Computed values

AgAuCl6 [R-3, rhombohedral]; PBEsol+D3(BJ)-ATM; lowest optical phonon at the zone centre (negative if imaginary): 57.08 cm⁻¹
YLaAg2Se4 [P2/m, monoclinic]; MGGAC; theoretical smallest direct gap: 2.476 eV